Simulation summary

PBEsol run on trigonal AuAg8In3 (No. 156), Au_{Ag}[0] (site 7 of 8), 48-atom cell, from the pure elements finished: ΔEf = -0.16 eV
MACE-MPA-0 (machine-learned potential) run on L12-ordered Fe3Pt, Au_{Pt}, 1 in 8 finished: ΔE_sub = 0.88 eV
PBEsol+DMFT run on rhombohedral CrNbCN(11-20) (No. 160), 6.1 Å film finished: calculated band-gap energy = 0.00 eV
r2SCAN run on monoclinic Sc2Mn2Ga2C (No. 12) finished: ΔEf = -0.42 eV atom⁻¹
rVV10 run on rhombohedral In4Te2SeS (No. 160), Bi_{Te} (site 1 of 2), 1 in 8 finished: ΔE_sub = 1.27 eV
r2SCAN run on wurtzite CdTe (No. 186) finished: cell parameter a = 4.632 Å, cell length c = 7.596 Å [measured: a = 4.57, c = 7.47 Å (wurtzite, 298 K)]
BEEF-vdW run on tetragonal MnFeAu4Zn2 (No. 123) (remark: doubtful) finished: MAE per atom (> 0 for easy axis) = -0.042 meV atom⁻¹, MCA energy density (+ easy axis, − easy plane) = -0.447 MJ/m³
r2SCAN run on hP12-WB2 (No. 194), Cd_{W}, 1 in 16 finished: ΔE_sub = 4.17 eV
r2SCAN run on triclinic Cd3Zn3STe5 (No. 1), Al_{Zn} (site 1 of 3), 1 in 6 finished: cell parameter a = 4.433 Å, lattice parameter b = 7.208 Å, cell length c = 11.62 Å, mean distance between the dopant and its 4 nearest neighbours = 2.664 Å, volume change per atom = 1.232 %
HSE06 run on trigonal Mg2SiO4 (No. 164), Sn_{Si}, 25% Sn finished: calculated widest gap in the density of states around EF = 5.185 eV, calculated gap between the highest occupied and lowest unoccupied levels = 5.185 eV [measured: undoped Mg2SiO4 (forsterite, Pnma): band gap = 8.7 eV (300 K, normal-incidence specular reflectance)]
r2SCAN run on orthorhombic Ca2PN3 (No. 64) finished: ΔEf = -1.33 eV atom⁻¹
HSE06 run on orthorhombic Lu3Sc3Al2N (No. 42) finished: cell volume per atom = 21.1 A^3/atom
HSE06 run on triclinic ScBiS2 (No. 1), V_{S}[0] (site 4 of 4), 32-atom cell finished: calculated gap between the highest occupied and lowest unoccupied levels = 0.000 eV
mBEEF run on Hf3ZrS4Te4 (Pm), sheet, 2 layers finished: work function φ = 5.20 eV
HSE12s run on triclinic Ca3Au8Sn3 (No. 2), V_{Au}[0] (10-fold site), 28-atom cell finished: density of states N(E) averaged over approximately EF ± 0.4 eV = 0.329 states/eV per atom
DD-RSH-CAM run on ScZn3GaO6 (R3m), neutral Zn vacancy (site 3 of 3), 33-atom cell (remark: doubtful) finished: calculated widest gap in the density of states around EF = 2.305 eV
HISS run on Au8Sb, slab cut parallel to the (110) plane, about 13 Å thick finished: calculated band-gap energy = 0.00 eV
PBEsol run on La2Ir4CuAs3 (P-4m2), neutral As interstitial, 30-atom cell finished: density of states N(E) averaged over approximately EF ± 0.4 eV = 0.521 states/eV per atom
r2SCAN run on trigonal Nb4Al2CN (No. 164), Ti_{Nb} (next to 3 C), 1 in 16 finished: cell parameter a = 3.037 Å, cell length c = 14.19 Å, mean distance between the dopant and its 3 nearest neighbours = 2.116 Å, volume change per atom = -0.472 %
PBEsol run on Ti4Ni3Ag5Al4 (P-43m) finished: density of states N(E) averaged over approximately EF ± 0.4 eV = 0.523 states/eV per atom, ω_max(Γ) of the simulation cell = 317.5 cm^-1, E_mix (ref. TiAg2Al and TiNi2Al, both Fm-3m) = 51.79 meV atom⁻¹
r2SCAN+rVV10 run on tetragonal Mn5FeNi4 (No. 83), Fe_{Mn}[0] (8-fold site), 30-atom cell finished: M_tot per cell = 73.45 μ_B, maximum site-projected spin moment = 3.788 μ_B
r2SCAN run on tetragonal K4InBr5 (No. 87), Se_{Br} (next to 2 In and 4 K), 1 in 20 finished: cell parameter a = 10.44 Å, cell length c = 6.532 Å, mean distance between the dopant and its 6 nearest neighbours = 3.143 Å, volume change per atom = -1.623 %
HSEsol run on orthorhombic Mg3Ag3Zn2(100) (No. 71), 8.3 Å film (remark: doubtful: it includes the strain energy of another functional's geometry) finished: specific surface energy = 1.11 J m-2
BLYP run on monoclinic BiTeS(001) (No. 12), 22.5 Å film finished: E_vac − E_CBM = 4.04 eV